Computed values

HSEsol predicts that Rh2AgGa2 (space group P4/mbm) has a computed band gap of 0.00 eV.